Calculated properties

Compound	Case	Method	Remark	Q_Bader of Ru (ground state) [e]	Bader charge on Ru in the core-hole state, including the charge of the hole [e]
bare Ru(0001)	surface Ru atom (bonded to 9 Ru, and to Ni of the adsorbate; level with the adsorbate-free surface's top heavy atom) beside the adsorbed product of the step Ni(CO)4 → Ni(CO)3* + CO*, coverage 0.99 per nm²	r2SCAN on r2SCAN+rVV10 geometries	the product may have lower forms	-0.03	-0.31